Computed values

| Crystal | Symmetry | Case | Functional | Remark | Result |
|---|---|---|---|---|---|
| strontium zirconium trioxide | #62 | ε_[010] = +1.5%, uniaxial | PBEsol | - | E_strain 2.141 meV atom⁻¹; uniaxial stress σ (positive in tension) 3.391 GPa |
| cobalt platinum silicide Co3Pt2Si10 | #139 | (100) plane strained biaxially by -1% | PET-OMat-S (machine-learned potential) | - | E_strain 2.254 meV atom⁻¹; average of the two in-plane principal stresses (tension taken as positive) -2.558 GPa |
| SnGeBi2Te5 | #160 | (0001) plane strained biaxially by -1.2% | rev-vdW-DF2 | - | E_strain 2.086 meV atom⁻¹; average of the two in-plane principal stresses (tension taken as positive) -0.822 GPa |
| ordered Cd0.5Zn0.5O | #156 | (0001) plane strained biaxially by -0.5% | r²SCAN | - | E_strain 0.357 meV atom⁻¹; average of the two in-plane principal stresses (tension taken as positive) -0.710 GPa |
| Ge2Sb2SeTe4 | #8 | (010) in-plane biaxial strain of -4.5%, no out-of-plane cell relaxation | MACE-MPA-0 (machine-learned potential) | - | E_strain 17.35 meV atom⁻¹; average of the two in-plane principal stresses (tension taken as positive) -2.650 GPa |
| CsSnBrI2 perovskite | #123 | (001) plane strained biaxially by +1.5% | rev-vdW-DF2 | doubtful | E_strain 2.772 meV atom⁻¹ |
| zinc-blende GaAs | F-43m | +1.5% shear strain between [110] and [001] | MACE-MPA-0 (machine-learned potential) | - | E_strain 0.758 meV atom⁻¹; shear component of the stress tensor 0.687 GPa |
| ordered PbHf0.5Ti0.5O3 | #99 | ε_[001] = -1%, uniaxial | PBEsol | - | E_strain 0.562 meV atom⁻¹; uniaxial stress σ (positive in tension) -1.177 GPa |
| ordered GaP0.25As0.75 | #7 | (010) in-plane biaxial strain of +3%, no out-of-plane cell relaxation | PW91 | - | E_strain 19.44 meV atom⁻¹; average of the two in-plane principal stresses (tension taken as positive) 4.173 GPa |
| ordered In0.5Ga0.5AlSe3 | #146 | (0001) plane strained biaxially by +2.4% | PBE | - | E_strain 10.56 meV atom⁻¹; average of the two in-plane principal stresses (tension taken as positive) 3.058 GPa |
| tellurium-I | - | (0001) in-plane biaxial strain of +2%, no out-of-plane cell relaxation | PBE | - | E_strain 2.574 meV atom⁻¹; average of the two in-plane principal stresses (tension taken as positive) 0.573 GPa |
| SnGeSi2O8 | Pm | -1% biaxial strain in the (001) plane | MACE-MPA-0 (machine-learned potential) | - | E_strain 2.292 meV atom⁻¹; average of the two in-plane principal stresses (tension taken as positive) -3.865 GPa |
| disilver sulfide | #63 | (001) plane strained biaxially by -2.4% | PW91 | doubtful: it relaxed to a cell whose proportions differ from the given one's by over 8% | E_strain 7.973 meV atom⁻¹; average of the two in-plane principal stresses (tension taken as positive) -2.479 GPa |
| LiAlH4 | P-43m | +0.75% biaxial strain in the (110) plane | PBEsol | - | E_strain 0.059 meV atom⁻¹; average of the two in-plane principal stresses (tension taken as positive) 0.256 GPa |
| cobalt nickel silicide CoNiSi4 | #166 | ε_[0001] = +3%, uniaxial | MACE-MPA-0 (machine-learned potential) | - | E_strain 7.707 meV atom⁻¹; uniaxial stress σ (positive in tension) 5.943 GPa |
| AuAlSe2 | - | sheet, +0.75% biaxial strain in its plane | PBE | - | E_strain 0.640 meV atom⁻¹; average in-plane stress σ2D (+ tensile, − compressive) 0.339 N/m |
| 19H-SiC | P3m1 | -1% biaxial strain in the (10-10) plane | Vashishta (force field) | - | E_strain 2.822 meV atom⁻¹; average of the two in-plane principal stresses (tension taken as positive) -4.399 GPa |
| gallium aluminum antimonide GaAl2Sb3 | #156 | (10-10) plane strained biaxially by +1.6% | r2SCAN+D3(BJ)-ATM+SOC | - | E_strain 5.247 meV atom⁻¹; average of the two in-plane principal stresses (tension taken as positive) 1.784 GPa |
| ZrGeSi2O8 | C2/m | +2.4% biaxial strain in the (001) plane, other dimensions held | rigid-ion Morse (force field) | - | E_strain 21.64 meV atom⁻¹; average of the two in-plane principal stresses (tension taken as positive) 14.13 GPa |
| Cd2SSe | P-6m2 | +1.2% biaxial strain in the (0001) plane | r²SCAN | - | E_strain 2.185 meV atom⁻¹; average of the two in-plane principal stresses (tension taken as positive) 1.468 GPa |
| Pt-Ni-Al compound PtNi3Al4 | #123 | (100) plane strained biaxially by -1% | PET-OMat-S (machine-learned potential) | - | E_strain 0.854 meV atom⁻¹; average of the two in-plane principal stresses (tension taken as positive) -1.065 GPa |
| In2SeS | - | sheet, +2.4% biaxial strain in its plane | MS2 | - | E_strain 7.437 meV atom⁻¹; average in-plane stress σ2D (+ tensile, − compressive) 1.690 N/m |
| 1T-HfS2 | P-3m1 | +3% biaxial strain in the (0001) plane | optB88-vdW | - | E_strain 20.01 meV atom⁻¹; average of the two in-plane principal stresses (tension taken as positive) 4.581 GPa |
| cobalt nickel silicide Co2NiSi6 | #164 | (0001) plane strained biaxially by -0.5% | PET-OMAD-S (machine-learned potential) | - | E_strain 0.654 meV atom⁻¹; average of the two in-plane principal stresses (tension taken as positive) -1.677 GPa |